r2SCAN meta-GGA gives V2FePt2 (space group C2/m) a mean Bader basin volume (V) of 9.9 Å³, a mean Bader basin volume (Fe) of 11.9 Å³ and a mean Bader basin volume (Pt) of 19.3 Å³.